clean β2(2×4)-reconstructed InAs(001), reaction SiH4(g) → SiH3* + H* (dissociative adsorption; SiH3 goes to the As atom and H to the In atom) at a threefold atom at the trench's edge and the dimer atom that it bears (bare In and bare As), slab model with a 2.96 nm² lateral cell | RPBE//r2SCAN+rVV10 (remark: not checked against measurements) | ΔE$_{ads}$ before reaction (negative if bound): 0.21 eV | energy change on going from the separated reactants to the product: 0.09 eV
clean InSb(110), reaction H2S(g) → SH* + H* (dissociative adsorption; SH goes to the In atom and H to the Sb atom) at two bonded surface atoms (bare In and bare Sb), 1.80 nm² cell | rev-vdW-DF2//r2SCAN+rVV10 (remark: not checked against measurements) | ΔE$_{ads}$ before reaction (negative if bound): -0.61 eV | energy change on going from the separated reactants to the product: -0.21 eV | best-site reaction energy, separated reactants to product (best of the sites found): -0.46 eV
InN(0001) with co-adsorbed H on surrounding sites, reaction H2(g) + Cl* → H* + HCl(g) (exchange with a surface group; the molecule's H atom bonds to the surface group's Cl atom, and the rest of the molecule stays on the surface) at a surface In atom, θ_H = 0.75 ML, neighbouring In site occupied by H, cell area 1.30 nm² | RPBE//r2SCAN+rVV10 (remark: not checked against measurements) | ΔE$_{ads}$ before reaction (negative if bound): 0.00 eV | E(separated products) − E(separated reactants): 1.12 eV
hydroxylated anatase TiO$_{2}$(001) (4.7 terminal OH nm⁻²), reaction OH* + EtOH → OEt* + H2O (surface group's replacement), slab model with a 1.28 nm² lateral cell | rev-vdW-DF2//r2SCAN+rVV10 (remark: not checked against measurements) | ΔE$_{ads}$ before reaction (negative if bound): -0.81 eV | E(separated products) − E(separated reactants): -0.23 eV | energy change from separated reactants to products still adsorbed on the surface: -0.44 eV | product desorption energy: 0.21 eV
β-ZrF4(-111), ligand transfer F* + AlCl(CH3)2 → Cl* + AlF(CH3)2, which hands Cl to a top Zr atom (originally bonded to 6 F), 1.80 nm² cell | RPBE//r2SCAN+rVV10 (remark: not checked against measurements) | adsorption energy of the reactant in the initial state, negative when bound: -0.06 eV | energy of reaction between the separated reactants and the separated products: 0.14 eV | reaction energy with products still adsorbed, relative to the separated reactants: 0.06 eV | E$_{des}$ of the gaseous product: 0.08 eV
Si$_{0.5}$Ge$_{0.5}$(100)(2×1) with two H per dimer (one on each atom), etch step (*Ge)2(*SiH)Ge• + NF3(g) → (*Ge)2(*SiH)GeF + NF2(g) (the dangling bond taking F from NF3), simulation box with 1.22 nm² in-plane area | r2SCAN+rVV10 (remark: not checked against measurements; one random arrangement of the alloy) | energy of adsorption before reaction (negative = favourable): -0.17 eV | net energy change from isolated reactants to isolated products: -2.29 eV | relative energy of the adsorbed product state (separated reactants = 0): -2.50 eV | desorption energy of the gas-phase product: 0.21 eV
monoclinic-phase HfO$_{2}$(-111) with no adsorbates, reaction GaEt3 → GaEt2* + Et* (dissociative adsorption), slab model with a 1.31 nm² lateral cell | RPBE//r2SCAN+rVV10 (remark: not checked against measurements) | ΔE$_{ads}$ before reaction (negative if bound): 0.23 eV | energy change on going from the separated reactants to the product: 0.52 eV | best-site reaction energy, separated reactants to product (best of the sites found): 0.55 eV
clean Y$_{2}$O$_{3}$(111) surface of the bixbyite phase, ligand transfer O* + BF3 → O-BF2* + F*, which hands F to a top Y atom (originally bonded to 5 O), periodic surface cell, 1.94 nm² in area | r2SCAN+rVV10 (remark: not checked against measurements) | adsorption energy of the reactant in the initial state, negative when bound: -2.94 eV
(010)-oriented β-Ga$_{2}$O$_{3}$ with a hydroxylated surface, 5.8 terminal and 5.8 bridge-bonded OH per nm², reaction O-InMe(dmp)* + H2O → O-In(OH)(dmp)* + CH4 (co-reactant's ligand exchange; following O-H* + InMe2(dmp) → O-InMe(dmp)* + CH4; the grafted In is bonded to two OH of the surface; dmp = 3-dimethylaminopropyl), slab model with a 1.37 nm² lateral cell | rev-vdW-DF2//r2SCAN+rVV10 (remark: not checked against measurements) | ΔE$_{ads}$ before reaction (negative if bound): -0.70 eV | E(separated products) − E(separated reactants): -0.72 eV | E$_{rxn}$ at the most stable site found (separated products vs. separated reactants): -1.63 eV | energy change from separated reactants to products still adsorbed on the surface: -0.91 eV | product desorption energy: 0.19 eV
H-terminated Si(111) (one H per surface Si atom), reaction Si-H* + Zr(NMe2)4 → Si-Zr(NMe2)3* + HNMe2 (ligand exchange on a hydrogen-ended surface), simulation box cross-sectional area: 1.15 nm2 | HSE06-D3(BJ)//r2SCAN+rVV10 (remark: not checked against measurements) | pre-reaction adsorption energy (negative = energetically favorable): -0.79 eV | net energy change from isolated reactants to isolated products: -0.52 eV | relative energy of the adsorbed product state before desorption (separated reactants = 0): -0.83 eV | gaseous product desorption energy: 0.31 eV
H-terminated Ge(111) (one H per surface Ge atom), etch step (*Ge)SiH2(OH) + HCl(g) → *GeH + SiH2Cl(OH)(g) (HCl breaking the last Si-Ge back bond), simulation box with 1.25 nm² in-plane area | r2SCAN+rVV10 (remark: not checked against measurements) | energy of adsorption before reaction (negative = favourable): -0.31 eV | net energy change from isolated reactants to isolated products: -0.66 eV | relative energy of the adsorbed product state (separated reactants = 0): -0.87 eV | desorption energy of the gas-phase product: 0.21 eV
β-Si$_{3}$N$_{4}$(10-10) with surface group densities of 4.5 nm⁻² for NH$_{2}$ and 4.5 nm⁻² for NH, etch step (*N)3Si(NH2) + HCl(g) → (*N)3SiCl + NH3(g) (HCl replacing NH2), simulation box with 1.32 nm² in-plane area | RPBE//r2SCAN+rVV10 (remark: not checked against measurements; a proton is already shared or passed in the adsorbed state) | energy of adsorption before reaction (negative = favourable): -0.97 eV
NH$_{2}$/H-terminated AlN(10-10), with one NH$_{2}$ per surface Al and one H per surface N, reaction N-AlMe(OiPr)* + NH2 → N-Al(NH2)(OiPr)* + Me (ligand's substitution by a radical; following N-H* + AlMe2(OiPr) → N-AlMe(OiPr)* + CH4; the grafted Al is bonded to one N and one NH2 of the surface), slab model with a 0.93 nm² lateral cell | rev-vdW-DF2//r2SCAN+rVV10 (remark: not checked against measurements) | ΔE$_{ads}$ before reaction (negative if bound): -0.42 eV | E(separated products) − E(separated reactants): -1.20 eV | energy change from separated reactants to products still adsorbed on the surface: -1.42 eV | product desorption energy: 0.22 eV
hydroxylated monoclinic ZrO2(-111), with 4.5 bridging OH per nm², reaction O-H* + Ta(NtBu)(NEt2)3 → O-Ta(NtBu)(NEt2)2* + HNEt2 (first ligand exchange), 1.33 nm² cell | r2SCAN+rVV10 (remark: not checked against measurements) | ΔE$_{ads}$ before reaction (negative if bound): -1.50 eV | E(separated products) − E(separated reactants): -2.21 eV | E$_{rxn}$ at the most stable site found (separated products vs. separated reactants): -2.66 eV | energy change from separated reactants to products still adsorbed on the surface: -2.58 eV | product desorption energy: 0.37 eV
glassy GaF$_{3}$, ligand transfer F* + Sn(acac)2 → acac* + SnF(acac), which hands acac to a top Ga atom (originally bonded to 5 F), periodic surface cell, 1.39 nm² in area | r2SCAN+rVV10 (remark: not checked against measurements; one site of one small amorphous model) | adsorption energy of the reactant in the initial state, negative when bound: -1.74 eV | energy of reaction between the separated reactants and the separated products: -1.18 eV | reaction energy with products still adsorbed, relative to the separated reactants: -2.31 eV | E$_{des}$ of the gaseous product: 1.13 eV
a-InGaZnO$_{4}$ surface with an areal OH density of 6.9 × 10¹⁴ cm⁻², reaction OH* + aniline → NHPh* + H2O (surface group's replacement), simulation box cross-sectional area: 1.16 nm2 | RPBE//r2SCAN+rVV10 (remark: not checked against measurements; one patch of a glass that a learned potential made) | pre-reaction adsorption energy (negative = energetically favorable): 0.31 eV | ΔE from infinitely separated reactants to infinitely separated products for the best of the sites tested: 0.36 eV | relative energy of the adsorbed product state before desorption (separated reactants = 0): 0.89 eV